DFT results

[r²SCAN] AsO4Pd (Cm, #8): magnetic moment per atom = 0.00 μB per atom